At the Boltzmann equation in PET-MAD, on a structure that the potential relaxed and DFT didn't level, SrBiCuTe3 [Pnma] (temperature: 300) shows a coherence fraction κ$_{C}$/κ$_{L}$ at 300 K (MLIP, BTE) of 26.51 %, a Γ$_{4ph}$/Γ$_{total}$ of heat-carrying modes (300 K, BTE, ML potential) of 8.0 %, a Λ at κ$_{cum}$/κ$_{L}$ = 0.5 (MLP-based phonon BTE, 300 K) of 10.6 nm, a phonon thermal conductivity along a at 300 K from the BTE with MLIP force constants of 0.51 W/m·K, a b-axis lattice thermal conductivity at 300 K (machine-learned interatomic potential, phonon BTE) of 1.01 W/m·K and a κ$_{L}$ along c at 300 K (MLIP-BTE) of 0.44 W/m·K.
According to r2SCAN+rVV10, beta-PtI$_{2}$ has a BTE-calculated LTC along the a axis at 300 K using r2SCAN of 0.93 W/m·K, a κ$_{L}$ along b at 300 K (r2SCAN, phonon BTE) of 1.42 W/m·K, a lattice thermal conductivity κ$_{L}$ in the c direction at 300 K from the phonon BTE with the r2SCAN functional of 1.99 W/m·K, a Λ$_{50}$ at 300 K (phonon BTE, r2SCAN) of 28.3 nm, an average lattice thermal conductivity κ$_{L}$ at 300 K without isotope scattering (Boltzmann transport equation, r2SCAN) of 1.43 W/m·K and a 4-phonon to total scattering rate ratio for heat-carrying modes (phonon BTE, r2SCAN, 300 K) of 9.7 %.
At the r2SCAN level, tetragonal CdAs$_{2}$ [I4$_{1}$22, tetragonal] (temperature: 300) shows a lattice contribution to the thermal conductivity at 300 K, maximized over direction (Boltzmann equation, r2SCAN functional) of 4.97 W/m·K, an average lattice thermal conductivity κ$_{L}$ at 300 K without isotope scattering (Boltzmann transport equation, r2SCAN) of 3.43 W/m·K, a 4-phonon to total scattering rate ratio for heat-carrying modes (phonon BTE, r2SCAN, 300 K) of 9.5 %, a Λ$_{50}$ at 300 K (phonon BTE, r2SCAN) of 59.7 nm, a BTE-calculated LTC along the a axis at 300 K using r2SCAN of 2.63 W/m·K and a κ$_{L}$ along b at 300 K (r2SCAN, phonon BTE) of 2.63 W/m·K.
According to PBEsol, orthorhombic Co$_{2}$InP [Pmmn, orthorhombic] has a B$_{0}$ of 156 GPa.